zinc-blende GeSi in F-43m, Mg on Si's site, ordered model, neutral, 2 unpaired electrons, 1e20 defects/cm³
functional: r2SCAN + T-matrix and Boltzmann transport
remark: this method missed its lab check; leaves out scattering by the defect's spin or reorientation; the change in the bonds probably reaches beyond the atoms calculated; rough, as its electronic state depends on the k-points; the real, disordered material conducts heat much less well; sensitive to a small gap between the defect's levels
mean phonon-defect scattering rate from the mass change alone (0.5 THz): 2.6e-05 ns⁻¹
mean phonon-defect scattering rate from the mass change alone (1 THz): 0.00044 ns⁻¹
mean phonon-defect scattering rate from the mass change alone (1.5 THz): 0.0025 ns⁻¹
mean phonon-defect scattering rate from the mass change alone (2 THz): 0.010 ns⁻¹
mean phonon-defect scattering rate from the mass change alone (3 THz): 0.12 ns⁻¹
mean phonon-defect scattering rate from the mass change alone (4 THz): 0.15 ns⁻¹

beta-Ga2O3 in C2/m, Bi on Ga's site, octahedral Ga site, neutral, 1e20 defects/cm³
functional: PBEsol (partly with r2SCAN force constants) + T-matrix and Boltzmann transport
remark: the same calculation in r2SCAN missed its lab check; the longest shear waves are probably too slow
mean phonon-defect scattering rate from the mass change alone (1 THz): 0.46 ns⁻¹

GaN, boron substituting for nitrogen, defect charge -1, spin moment 1 μ_B, 1×10²⁰ defects per cm³, phonon-electron scattering not included
functional: HSE06 (partly with r2SCAN force constants) + T-matrix and Boltzmann transport
remark: the same calculation in r2SCAN missed its lab check on dopants that give free carriers; leaves out scattering by the defect's spin or reorientation; the change in the bonds probably reaches beyond the atoms calculated; from a small supercell, whose images affect the defect strongly
mean phonon-defect scattering rate from the mass change alone (1 THz): 8.8e-05 ns⁻¹
mean phonon-defect scattering rate from the mass change alone (1.5 THz): 0.00043 ns⁻¹
mean phonon-defect scattering rate from the mass change alone (2 THz): 0.0013 ns⁻¹
mean phonon-defect scattering rate from the mass change alone (3 THz): 0.0064 ns⁻¹
mean phonon-defect scattering rate from the mass change alone (4 THz): 0.023 ns⁻¹
mean phonon-defect scattering rate from the mass change alone (6 THz): 0.042 ns⁻¹

wurtzite ZnO in P63mc, Cr on Zn's site, charge +1, 3 unpaired electrons, no free-carrier scattering, 1e20 defects/cm³
functional: HSE06 (partly with r2SCAN force constants) + T-matrix and Boltzmann transport
remark: the same calculation in r2SCAN missed its lab check on dopants that give free carriers; leaves out scattering by the defect's spin or reorientation
mean phonon-defect scattering rate from the mass change alone (1.5 THz): 0.034 ns⁻¹
mean phonon-defect scattering rate from the mass change alone (2 THz): 0.12 ns⁻¹
mean phonon-defect scattering rate from the mass change alone (3 THz): 1.4 ns⁻¹
mean phonon-defect scattering rate from the mass change alone (4 THz): 3.5 ns⁻¹

AsIn, tin substituting for arsenic, 1 × 10^20 defects per cm^3, each with charge +1 and 2 unpaired electrons, no phonon scattering by free carriers
functional: HSE06 (partly with r2SCAN force constants) + T-matrix and Boltzmann transport
remark: the same calculation in r2SCAN missed its lab check on dopants that give free carriers; leaves out scattering by the defect's spin or reorientation; rough, as its electronic state depends on the k-points
mean phonon-defect scattering rate from the mass change alone (0.5 THz): 0.0084 ns⁻¹
mean phonon-defect scattering rate from the mass change alone (1 THz): 0.23 ns⁻¹
mean phonon-defect scattering rate from the mass change alone (1.5 THz): 3.7 ns⁻¹
mean phonon-defect scattering rate from the mass change alone (2 THz): 2.3 ns⁻¹

4H-CSi in P6₃mc, hexagonal, rhenium substituting for silicon, 4H structure, defect on Si_h with net charge +1 and 2 unpaired electrons, carrier scattering not included, 1e20 defects per cm³
functional: r2SCAN + T-matrix and Boltzmann transport
remark: this method missed its lab check on dopants that give free carriers; leaves out scattering by the defect's spin or reorientation
mean phonon-defect scattering rate from the mass change alone (2 THz): 3.6 ns⁻¹
mean phonon-defect scattering rate from the mass change alone (3 THz): 44 ns⁻¹
mean phonon-defect scattering rate from the mass change alone (4 THz): 640 ns⁻¹
mean phonon-defect scattering rate from the mass change alone (6 THz): 140 ns⁻¹
mean phonon-defect scattering rate from the mass change alone (8 THz): 63 ns⁻¹
mean phonon-defect scattering rate from the mass change alone (12 THz): 68 ns⁻¹